We ran r2SCAN+rVV10 on atomic F adsorbed on dried amorphous SiO2, with strained, exposed Si and 1.4 free OH per nm² (coverage 0.69 per nm²) (remark: one small patch, and a learned potential made the glass; the surface is metastable, as it has a lower form) and found that its shortest F-Si bond length between adsorbate and surface is 1.58 Å.
We ran r2SCAN+rVV10 on F2 on Si(110) whose top Si atoms each carry one H (coverage 0.80 per nm², reacted: split into 2 × F (on Si), 1 F-F bond opened) and found that its shortest F-Si bond length between adsorbate and surface is 1.60 Å.